Simulation summary

TaWCo4 (10-10) surface (No. 186), 4.0 Å film
functional: r2SCAN
WF: 4.28 eV

Sc2ZrO (P63/mmc), (10-10) surface, 13.6 Å film
functional: LDA
WF: 3.13 eV

ZrSeTe, neutral Te-on-Se antisite in a sheet, 48-atom cell
functional: LDA
WF: 5.20 eV

Mg2Y3Au3Zn (010) surface (No. 38), 6.5 Å film
functional: BEEF-vdW
WF: 3.42 eV

Zr4NbN4 (I4/m), (100) surface, 10.6 Å film
functional: HSE06
WF: 2.37 eV

Y3NiAl3Ge2 (10-10) surface (No. 189), 17.9 Å film
functional: r2SCAN
WF: 3.03 eV

CoGa2Al6 (10-10) surface (No. 189), 11.8 Å film
functional: r2SCAN
WF: 4.31 eV

W4Cr5 (100) surface (No. 139), 8.9 Å film
functional: HISS
WF: 3.66 eV

TaAs2, (101) film, about 10 Å thick, with P for the outermost As
functional: N12
WF: 4.82 eV

Zr2CoNi (P21/m), (100) surface, 9.8 Å film
functional: r2SCAN
WF: 3.75 eV

RhGe4 (10-10) surface (No. 152), 8.9 Å film
functional: WC
WF: 4.38 eV

V8Mo (I4/mmm), (100) surface, 4.5 Å film
functional: PBEsol
WF: 3.85 eV

Au4Ag3 (110) surface (No. 71), 11.7 Å film
functional: PBEsol
WF: 4.98 eV

Ca2PtAu (010) surface (No. 38), 5.8 Å film
functional: MVS
remark: doubtful
WF: 2.94 eV

Nb2In5 (P4/mbm), (100) surface, 5.0 Å film
functional: r²SCAN+D3(BJ)
WF: 4.47 eV

Ni8SnAs2 (100) surface (No. 2), 8.2 Å film
functional: LDA
WF: 4.83 eV